First-principles data

r2SCAN + T-matrix and Boltzmann transport predicts that aluminum on the gallium site (AlGa) in GaSb (zero net charge) (remark: this method missed its lab check) has a lattice thermal conductivity at room temperature for a defect concentration of 1 × 10¹⁷ cm⁻³ of 36.2 W m⁻¹ K⁻¹, a phononic thermal conductivity at room temperature with 1 × 10¹⁸ defects per cubic centimeter of 36.2 W m⁻¹ K⁻¹, a lattice thermal conductivity at room temperature for a defect concentration of 1 × 10¹⁹ cm⁻³ of 35.8 W m⁻¹ K⁻¹, a 300 K lattice thermal conductivity at a defect density of 1E20 cm-3 of 32.5 W m⁻¹ K⁻¹ and a phononic thermal conductivity at room temperature with 1 × 10²¹ defects per cubic centimetre of 20.1 W m⁻¹ K⁻¹. RPBE gives Mo at the coincidence interface of Ru(0001) with Si-terminated 3C-SiC(111) (one solute atom per 0.76 nm², matched at 4:3 surface cells, rotated by 30°, SiC strained by 1.4% and 1.4%) (remark: the same calculation in r2SCAN missed its lab check; an idealized interface, with no sites tried inside the SiC) a Rice-Wang change in work of separation per solute atom, solute on the Ru fracture surface (negative if embrittling) of 0.07 eV. rev-vdW-DF2 on r2SCAN+rVV10 geometries predicts that the reaction Si-O + HF → Si-F + H-O of one molecule with one Si-O bond in borophosphosilicate glass (Si28B6P4O75, B:P:Si = 3:2:14) (mean value for 3 representative bonds) (remark: barely checked against measurements; the glass is a bond-switching model; probably about 0.2 eV too low, to judge by coupled cluster on molecules) has an energy of the transition state with respect to the separated reactants (free molecule and glass) of 1.00 eV and an activation energy relative to the molecule's lowest-energy state next to the bond of 1.23 eV. rev-vdW-DF2 gives the reaction C2H4* → CH2CH* + H* on Al/Co-terminated CoAl(110) (remark: this method missed its lab check) an ETS − EIS, with the adsorbed reactant as initial state of 0.30 eV and a saddle-point energy with respect to the gaseous reactant of -1.10 eV. RPBE ΔSCF on r2SCAN+rVV10 geometries gives a Mo atom (bonded to 2 O and 2 Cl, and to 2 Cu of the surface) of intact adsorbed MoO2Cl2 on bare Cu(111) surface (θ = 1.14 nm⁻²) (remark: its lab check passed, but had no case like this; partly dissociated, with a bond stretched by over 18%; its calibration, in a metal, may not carry over; at best metastable, as a reacted form is lower; less sure for a transition metal in a compound) a Mo 3d5/2 binding energy (referenced to the Fermi level, calibrated to one measured line) of 229.39 eV. PBEsol (partly with r2SCAN force constants) + T-matrix and Boltzmann transport gives a hydrogen interstitial defect (H_i) in zinc-blende GeSi (modeled as ordered, q = +1 defects at 1E20/cm³, no phonon scattering by electrons or holes) (remark: the same calculation in r2SCAN missed its lab check on dopants that give free carriers; the real, disordered material conducts heat much less well; rough, as an atom is too loosely held to be harmonic) a κL at 200 K of 98.5 W m⁻¹ K⁻¹, a κL at 400 K of 51.3 W m⁻¹ K⁻¹ and a κL at 600 K of 35.3 W m⁻¹ K⁻¹. LC-ωPBE-D3(BJ)/SMD//B3LYP-D4 gives Si-N bond breaking by H2O (NH3-assisted, aqueous, Si3N4 cluster model Si(NHSiH3)3-NH2) (associative attack at 1 molar etchant, with 3 more water molecules included explicitly) (remark: this method missed its lab check; in ωB97M-V/SMD it lies below a neighboring minimum, so is no barrier from that side) a TS3 free energy vs. free reactants (Si-N bond rupture, 25 °C) of 11.5 kJ/mol. r2SCAN+rVV10 predicts that wurtzite ZnO with Mg on 66.7% of the cation sites ((0001) film at -2% biaxial strain, one quasi-random Mg32Zn16O48 cell, single domain) has an electronic (clamped-ion) part of the piezoelectric coefficient e33 of -0.35 C m⁻², a piezoelectric tensor component e33, internal-displacement contribution of 1.64 C m⁻² and a clamped-ion C33 of 304 GPa. r2SCAN + T-matrix and Boltzmann transport predicts that boron on the gallium site (BGa) in rhombohedral ZnInGaO4 (#160) (ordered structure, neutral charge state, defect concentration 1×10²⁰ cm⁻³) (remark: this method missed its lab check; the real, disordered material conducts heat much less well) has a 300 K lattice thermal conductivity k⊥c of 22.0 W m⁻¹ K⁻¹ and a κL ∥ c at room temperature of 17.8 W m⁻¹ K⁻¹. ωB97M-V//ωB97X-D3(BJ) gives gaseous SiCl3(NH2) (name: aminotrichlorosilane) a weight of N-centered 2p orbitals in the vertical-ionization hole orbital of 73 %, a weight of Cl-centered 3p orbitals in the vertical-ionization hole orbital of 25 % and an RMS radius of the vertically ionized orbital of 1.7 Å. r2SCAN+rVV10 predicts that EtCOOH adsorbed on amorphous Si2N2O with 1.7 NH2, 3.4 OH and 3.4 NH per nm² (coverage 0.85 per nm², intact) (remark: one small patch, and a learned potential made the glass; the surface is metastable, as it has a lower form) has a d_min(H···N) for O-H···N hydrogen bonds donated by the adsorbate of 1.69 Å, a largest adsorption-induced change in O-H bond length of 0.052 Å and a largest adsorption-induced change in C-O bond length of -0.029 Å. ωB97X-D3(BJ) predicts that gaseous InMe2(NEtMe)⁺ (doublet, cation of: (ethylmethylamido)dimethylindium) has an E_ZPE of 4.917 eV. B3LYP-D4/C-PCM predicts that the intermediate in the aqueous cleavage of the Si-N bond of SiH-NH at a corner of the cage Si4(NH)6, whose other corners bear H (a cluster model of silicon nitride) by OH⁻ (3 further explicit waters, etchant at 1 mol/L, associative path; at this point: adduct) has a distance between the central Si and the leaving N of 1.921 Å, a silicon–oxygen distance in the new bond of 1.832 Å and an angle θ between the newly formed bond and the bond to the leaving group (LG) of 174 degrees. ωB97M-V/SMD//B3LYP-D4 predicts that the attack of H2SO4(aq) that breaks the Si–N bond of Si(NHSiH3)3-NH2 (a cluster representing silicon nitride) (microsolvated by 3 additional H2O, c(preassociated etchant) = 1 mol/L, associative path) (remark: this method missed its lab check; in ωB97M-V/SMD it lies below a neighboring minimum, so is no barrier from that side) has a ΔG_TS1 referenced to the separate reactants (Si–O bond making and H transfer, T = 25 °C) of -10.0 kJ/mol. optB86b-vdW gives a bilayer of α-In2Se3-type Ga2Se3 (fourfold side down) in AbBcA BcCaB stacking (stacking notation starts at the bottom, capitals mark anions) (remark: not checked against measurements; rough, as the gap is nearly or fully closed; sensitive to the choice of valence shells) an interlayer distance between facing atomic planes of 3.113 Å. ωB97X-D3(BJ) predicts that gaseous SiH2(NsBu2)⁻ (singlet, anion of: (di-sec-butylamido)dihydridosilicon) has a net atomic charge of silicon in the Hirshfeld scheme of -0.19 e, a charge from Hirshfeld population analysis on each terminal H bound to the central Si of -0.15 e and a Hirshfeld charge on the di-sec-butylamido ligand of -0.51 e.